Calculated properties

orthorhombic Cu$_2$NiTa (#59) by r2SCAN meta-GGA → states at the Fermi level per eV per atom of its element (Ta 5d) 0.99, states at the Fermi level per eV per atom of its element (Ni 3d) 0.37, states at the Fermi level per eV per atom of its element (Cu 3d) 0.12
trigonal IrCrLaO$_6$ (#163) by HSE06 hybrid DFT → sizes of the largest moments within atomic spheres (Cr) 2.33 μB, sizes of the largest moments within atomic spheres (Ir) 1.14 μB, sizes of the largest moments within atomic spheres (O) 0.17 μB
triclinic C$_6$H$_3$N$_2$SBr (#2) by r2SCAN+rVV10 → nearest neighbours (C–H) 1.08 Å, nearest neighbours (C–N) 1.34 Å, nearest neighbours (C–C) 1.37 Å, nearest neighbours (N–S) 1.61 Å, nearest neighbours (C–Br) 1.89 Å
triclinic C$_4$H$_4$BrCu$_3$N$_6$ (#2) by r2SCAN+rVV10 → electron mass (at 2° from [1−1−1]) 1.1 m_e, electron mass (at 30° from [11−1]) 2.5 m_e, electron mass (at 24° from a) 8.8 m_e
CrRu3 (Imm2) by r2SCAN meta-GGA → bulk modulus 264 GPa
tetragonal Mo$_6$TaTi (#123) by r2SCAN meta-GGA → states at Fermi level with spin-orbit coupling 0.56 per eV per atom
orthorhombic magnesium fluoride (#74) by r2SCAN meta-GGA → bulk over shear modulus 4.62, longitudinal sound speed 6.02 km/s, transverse sound speed 2.47 km/s, mean sound speed 2.79 km/s, Debye temperature 317 K, minimum lattice thermal conductivity 0.89 W/(m K) [lab value: MgF2 (rutile, P42/mnm): longitudinal speed of sound 7.41 km/s (polycrystal, 298 K, ultrasonic pulse), transverse speed of sound 4.14 km/s (polycrystal); MgF2 (tetragonal, P42/mnm): Debye temperature 535 K (single crystal)]
MnH₂Se₂ (C2/m) by r2SCAN+rVV10 → spin polarisation of current 100 %
monoclinic Al$_3$Zr$_4$Sc$_2$N$_3$ (#15) by r2SCAN meta-GGA → states at the Fermi level 0.28 per eV per atom
Sc4ZnC2Sb (P-6m2), 121Sb Mössbauer spectrum by r2SCAN meta-GGA → isomer shift against InSb (Sb) -0.68 mm/s, quadrupole coupling (Sb) 15.12 mm/s, field gradient Vzz (Sb) -34.5 ×10²¹ V/m², field gradient's asymmetry (Sb) 0.00
SrIn7 (Fm-3m) by r2SCAN meta-GGA → volume 27.4 Å³ per atom
orthorhombic Ni$_3$Si$_2$ (#43) by r2SCAN meta-GGA → plasma frequency 3.17 eV, rms Fermi velocity 3.73 ×10⁵ m/s, resistivity times mean free path 20.8 ×10⁻¹⁶ Ω m², lowest plasma frequency 2.70 eV, highest plasma frequency 3.54 eV, resistivity times mean free path along best axis 17.8 ×10⁻¹⁶ Ω m²